First-principles data

Formula, Symmetry, System, Method, Average distance from Cl to its 3 nearest neighbors [Å], Average distance from Br to its 3 nearest neighbors [Å]
ordered SrSbO2Br0.5Cl0.5, Pm, 1/1 SL, DFT-HSE06, 3.005, 3.131